Simulation summary

low-density a-InGaZnO4 (ρ = 5.24 g/cm³), O atom (neighbours Zn at 1.95 Å (which has 4 O), Zn at 1.95 Å (4 O), In at 2.16 Å (5 O), In at 2.29 Å (4 O); 4.57 Å from the defect) at an O vacancy holding one H (charge 0; as H on metal; the missing O was bonded to 1 In, 1 Ga and 1 Zn; nearest metals Zn at 1.9 Å, In at 2.3 Å, Ga at 3.2 Å, In at 3.7 Å and In at 3.8 Å)
functional: LAK on r2SCAN geometries
remark: a learned potential made the glass; it may ionize in a larger cell; this form is never the stable one in HSE06
integrated s spin density within the atom's PAW sphere: 0.010 electrons
p contribution to the atom's net spin in its projector augmented-wave (PAW) sphere: 0.008 electrons